First-principles data

Within DFT-HSE06, Mg3Cu2In2 (R-3m) is found to have a density of states within about 0.2 eV of the Fermi level of 0.253 states/eV per atom, a shear modulus (Hill average) of 22.68 GPa, a Young's modulus (Hill average) of 59.91 GPa, an elastic constant C11 of 108.3 GPa, an elastic constant C12 of 64.47 GPa and an elastic constant C13 of 22.43 GPa.

δ-Ni2Al3 was studied in r2SCAN-L, where its density of states within about 0.2 eV of the Fermi level equals 0.252 states/eV per atom.

Within DFT-PBEsol, YbPt5 (P6/mmm) (+2.4% uniaxial strain along [0001]) (remark: doubtful: two programs disagree under PBEsol) is found to have a density of states within about 0.2 eV of the Fermi level of 0.614 states/eV per atom and an energy relative to the unstrained cell of 10.27 meV/atom.

Within HSE03, tetragonal La2Mg (I4/mmm) is found to have a density of states within about 0.2 eV of the Fermi level of 1.044 states/eV per atom and a mean Fermi velocity of 3.808 10⁵ m/s.

Within DFT-HSE06, rock-salt tantalum(IV) carbide (-1.2% biaxial strain in the (111) plane) is found to have a density of states within about 0.2 eV of the Fermi level of 0.248 states/eV per atom, a mean Fermi velocity of 11.95 10⁵ m/s, an energy relative to the unstrained cell of 6.943 meV/atom and a mean in-plane stress, positive in tension of -8.609 GPa.

Within DFT-HSE06, ScNbCo4 (F-43m) is found to have a density of states within about 0.2 eV of the Fermi level of 0.610 states/eV per atom.

Within LAK, hexagonal close-packed elemental ruthenium is found to have a density of states within about 0.2 eV of the Fermi level of 0.802 states/eV per atom and a mean Fermi velocity of 6.790 10⁵ m/s.

Ba2Ag4In3Ga (P-4m2) (-1% uniaxial strain along [110]) was studied in DFT-PBEsol, where its density of states within about 0.2 eV of the Fermi level equals 0.671 states/eV per atom, its energy relative to the unstrained cell equals 0.200 meV/atom and its uniaxial stress, positive in tension equals -0.220 GPa.

Within OFR2, hexagonal In3RhIr2Zr3 (P-62m) (on the lattice of Zr3Ir2RhAl3) is found to have a density of states within about 0.2 eV of the Fermi level of 0.508 states/eV per atom.

Cr2GaC MAX phase (P63/mmc) (+3% uniaxial strain along [0001]) was studied in LAK, where its density of states within about 0.2 eV of the Fermi level equals 0.628 states/eV per atom.

Within r2SCAN-L, YCu2Ga2 (P4/nmm) (remark: doubtful) is found to have a density of states within about 0.2 eV of the Fermi level of 0.489 states/eV per atom.

Within EV93, orthorhombic PdRh2La2Ge3 (Amm2) (on the lattice of La2Rh2PdSi3) is found to have a density of states within about 0.2 eV of the Fermi level of 0.465 states/eV per atom.

Within DFT-PBEsol, orthorhombic Al2Ge3 (Fmmm) is found to have a density of states within about 0.2 eV of the Fermi level of 0.455 states/eV per atom.

tetragonal TiFe4Si3 (P4/mmm) was studied in AM05, where its density of states within about 0.2 eV of the Fermi level equals 0.259 states/eV per atom.

tetragonal AgAuY (I4mm) was studied in PBEsol+U, where its density of states within about 0.2 eV of the Fermi level equals 0.373 states/eV per atom and its mean Fermi velocity equals 6.197 10⁵ m/s.

Within PBEsol+SOC, B2 InRh (+1.5% uniaxial strain along [111]) is found to have a density of states within about 0.2 eV of the Fermi level of 0.630 states/eV per atom and a mean Fermi velocity of 3.744 10⁵ m/s.